Computed values

## formation of Si(CH3)3 and SiH3Cl from SiCl(CH3)3 and SiH3 via gas-phase abstraction
transition-state theory with Eckart tunneling on CCSD(T)//ωB97X-D3(BJ) results
remark: this method's rates of abstraction were about tenfold off measurements
log10 of the rate constant in cm³ molecule⁻¹ s⁻¹ (100 °C, high-pressure limit): -28.2
log10 of the rate constant in cm³ molecule⁻¹ s⁻¹ (200 °C, high-pressure limit): -25.1
log10 of the rate constant in cm³ molecule⁻¹ s⁻¹ (300 °C, high-pressure limit): -23.0
log10 of the rate constant in cm³ molecule⁻¹ s⁻¹ (400 °C, high-pressure limit): -21.5

## the gas-phase ligand exchange SiCl4 + SiH2Cl2 → SiHCl3 + SiHCl3
transition-state theory with Eckart tunneling on ωB97M-V//ωB97X-D3(BJ) results
remark: not checked against measurements
log10 of the rate constant in cm³ molecule⁻¹ s⁻¹ (100 °C, high-pressure limit): -40.9
log10 of the rate constant in cm³ molecule⁻¹ s⁻¹ (200 °C, high-pressure limit): -35.4
log10 of the rate constant in cm³ molecule⁻¹ s⁻¹ (300 °C, high-pressure limit): -31.8
log10 of the rate constant in cm³ molecule⁻¹ s⁻¹ (400 °C, high-pressure limit): -29.2

## the gas-phase oxidative addition IrCl(CO)3 + SiH4 → IrH(SiH3)Cl(CO)3
transition-state theory with Eckart tunneling on CCSD(T)//ωB97X-D3(BJ) results
remark: the same calculation in ωB97M-V missed its lab check on rates; may be far slower at low pressure; its basis overbinds saddles with such heavy atoms, so the barrier is probably too low
log10 of the rate constant in cm³ molecule⁻¹ s⁻¹ (100 °C, high-pressure limit): -15.5
log10 of the rate constant in cm³ molecule⁻¹ s⁻¹ (200 °C, high-pressure limit): -15.0
log10 of the rate constant in cm³ molecule⁻¹ s⁻¹ (300 °C, high-pressure limit): -14.6
log10 of the rate constant in cm³ molecule⁻¹ s⁻¹ (400 °C, high-pressure limit): -14.3

## vapor-phase conversion of W(CO)5 into WH(NH2)(CO)5 via NH3 oxidative addition
transition-state theory with Eckart tunneling on CCSD(T)//ωB97X-D3(BJ) results
remark: the same calculation in ωB97M-V missed its lab check on rates; may be far slower at low pressure; the pair may be trapped as a complex; its basis overbinds saddles with such heavy atoms, so the barrier is probably too low
log10 of the rate constant in cm³ molecule⁻¹ s⁻¹ (100 °C, high-pressure limit): -23.5
log10 of the rate constant in cm³ molecule⁻¹ s⁻¹ (200 °C, high-pressure limit): -21.3
log10 of the rate constant in cm³ molecule⁻¹ s⁻¹ (300 °C, high-pressure limit): -19.8
log10 of the rate constant in cm³ molecule⁻¹ s⁻¹ (400 °C, high-pressure limit): -18.6

## TiF4 + Si2H6 → Ti(SiH3)F3 + SiH3F (silylation, gas phase)
transition-state theory with Eckart tunneling on PW6B95-D3(BJ)//ωB97X-D3(BJ) results
remark: not checked against measurements
log10 of the rate constant in cm³ molecule⁻¹ s⁻¹ (100 °C, high-pressure limit): -34.0
log10 of the rate constant in cm³ molecule⁻¹ s⁻¹ (200 °C, high-pressure limit): -29.7
log10 of the rate constant in cm³ molecule⁻¹ s⁻¹ (300 °C, high-pressure limit): -26.9
log10 of the rate constant in cm³ molecule⁻¹ s⁻¹ (400 °C, high-pressure limit): -24.9

## the gas-phase abstraction MoO2Cl2 + SiCl3 → MoO2Cl + SiCl4
transition-state theory with Eckart tunneling on CCSD(T)//ωB97X-D3(BJ) results
remark: not checked against measurements; overstated, as the saddle lies below the reactants; its basis overbinds saddles with such heavy atoms, so the barrier is probably too low
log10 of the rate constant in cm³ molecule⁻¹ s⁻¹ (100 °C, high-pressure limit): -15.4
log10 of the rate constant in cm³ molecule⁻¹ s⁻¹ (200 °C, high-pressure limit): -15.4
log10 of the rate constant in cm³ molecule⁻¹ s⁻¹ (300 °C, high-pressure limit): -15.4
log10 of the rate constant in cm³ molecule⁻¹ s⁻¹ (400 °C, high-pressure limit): -15.4

## gas-phase reaction MoOCl4 + HOSiH2OSiH2OH → MoO(OSiH2OSiH2OH)Cl3 + HCl, path: proton relay through the neighboring OH; second reactant: a molecular model of a pair of neighbouring silanols; surface modeled: silica
transition-state theory with Eckart tunneling on ωB97M-V//ωB97X-D3(BJ) results
remark: not checked against measurements; the direct proton transfer may be lower
log10 of the rate constant in cm³ molecule⁻¹ s⁻¹ (100 °C, high-pressure limit): -17.5
log10 of the rate constant in cm³ molecule⁻¹ s⁻¹ (200 °C, high-pressure limit): -17.4
log10 of the rate constant in cm³ molecule⁻¹ s⁻¹ (300 °C, high-pressure limit): -17.3
log10 of the rate constant in cm³ molecule⁻¹ s⁻¹ (400 °C, high-pressure limit): -17.2

## gas-phase ligand-exchange reaction ZrF4 + Si2H6 → ZrHF3 + SiH3SiH2F
transition-state theory with Eckart tunneling on PW6B95-D3(BJ)//ωB97X-D3(BJ) results
remark: not checked against measurements
log10 of the rate constant in cm³ molecule⁻¹ s⁻¹ (100 °C, high-pressure limit): -26.5
log10 of the rate constant in cm³ molecule⁻¹ s⁻¹ (200 °C, high-pressure limit): -23.8
log10 of the rate constant in cm³ molecule⁻¹ s⁻¹ (300 °C, high-pressure limit): -22.1
log10 of the rate constant in cm³ molecule⁻¹ s⁻¹ (400 °C, high-pressure limit): -20.9

## gas-phase ligand-exchange reaction WOCl4 + SiH(CH3)3 → WH(O)Cl3 + SiCl(CH3)3
transition-state theory with Eckart tunneling on ωB97M-V//ωB97X-D3(BJ) results
remark: not checked against measurements
log10 of the rate constant in cm³ molecule⁻¹ s⁻¹ (100 °C, high-pressure limit): -21.8
log10 of the rate constant in cm³ molecule⁻¹ s⁻¹ (200 °C, high-pressure limit): -20.4
log10 of the rate constant in cm³ molecule⁻¹ s⁻¹ (300 °C, high-pressure limit): -19.4
log10 of the rate constant in cm³ molecule⁻¹ s⁻¹ (400 °C, high-pressure limit): -18.7

## the gas-phase ligand exchange SiHCl3 + Si2H6 → SiH2Cl2 + SiH3SiH2Cl
transition-state theory with Eckart tunneling on PW6B95-D3(BJ)//ωB97X-D3(BJ) results
remark: not checked against measurements
log10 of the rate constant in cm³ molecule⁻¹ s⁻¹ (100 °C, high-pressure limit): -37.7
log10 of the rate constant in cm³ molecule⁻¹ s⁻¹ (200 °C, high-pressure limit): -32.7
log10 of the rate constant in cm³ molecule⁻¹ s⁻¹ (300 °C, high-pressure limit): -29.4
log10 of the rate constant in cm³ molecule⁻¹ s⁻¹ (400 °C, high-pressure limit): -27.0

## gas-phase reaction between RuOF4 and H2O yielding the addition product Ru(OH)2F4
transition-state theory with Eckart tunneling on PBE0-D3(BJ)//ωB97X-D3(BJ) results
remark: not checked against measurements; spin-contaminated; needs a change of spin, so may be far slower; may be far slower at low pressure
log10 of the rate constant in cm³ molecule⁻¹ s⁻¹ (100 °C, triplet path, high-pressure limit): -25.5
log10 of the rate constant in cm³ molecule⁻¹ s⁻¹ (200 °C, triplet path, high-pressure limit): -22.7
log10 of the rate constant in cm³ molecule⁻¹ s⁻¹ (300 °C, triplet path, high-pressure limit): -20.8
log10 of the rate constant in cm³ molecule⁻¹ s⁻¹ (400 °C, triplet path, high-pressure limit): -19.5

## vapor-phase conversion of CuI into Cu(SiH2Cl)ClI via SiH2Cl2 oxidative addition
transition-state theory with Eckart tunneling on ωB97M-V//ωB97X-D3(BJ) results
remark: this method missed its lab check on rates; needs a change of spin, so may be far slower; may be far slower at low pressure; a path in another spin may be far faster
log10 of the rate constant in cm³ molecule⁻¹ s⁻¹ (100 °C, triplet path, high-pressure limit): -43.9
log10 of the rate constant in cm³ molecule⁻¹ s⁻¹ (200 °C, triplet path, high-pressure limit): -37.3
log10 of the rate constant in cm³ molecule⁻¹ s⁻¹ (300 °C, triplet path, high-pressure limit): -33.0
log10 of the rate constant in cm³ molecule⁻¹ s⁻¹ (400 °C, triplet path, high-pressure limit): -29.9